DFT results

According to DFT-PBEsol, YAlO3 (yttrium orthoaluminate) [R-3c, #167] (biaxially strained by -1.5% in the (0001) plane) has a calculated Eg (direct) of 5.139 eV. According to HSE06@PBE, ordered Ga0.5Al0.5N [Cm, #8] has a calculated Eg (direct) of 4.229 eV. At the PET-MAD-S 1.6 (machine-learned potential) level, YHf2Zr [Pmm2] (+2.4% uniaxial strain along [001]) shows an average volume per atom of 25.0 A^3/atom. At the PET-MAD-S 1.6 (machine-learned potential) level, Ti2CSn MAX phase (biaxially strained by -0.8% in the (0001) plane) shows an average volume per atom of 14.8 A^3/atom.